Computed values

| formula | space group | theory | result |
|---|---|---|---|
| Sc3Te4 | No. 12 | rMS-RPBEl | density of states within about 0.2 eV of the Fermi energy 0.489 states/eV per atom |
| Co3La4Zn | No. 25 | DFT-PBEsol | density of states within about 0.2 eV of the Fermi energy 1.149 states/eV per atom; spin polarization P close to the Fermi level -6.00 %; highest spin moment of any atom 0.504 μ_B |